Computed values

When N on O's site in amorphous InGaZnO4 of low density (5.53 g/cm³) (at an O site originally bonded to Ga at 1.85 Å, Zn at 1.87 Å, Zn at 1.97 Å) is calculated with DFT-r2SCAN (remark: a learned potential made the glass; not checked against measurements, and a related check on crystals missed; the RPA puts such levels lower in energy; one site in one model; in a larger cell the conduction band may take its electrons), the E_CBM - E(1+/1−) is 0.26 eV.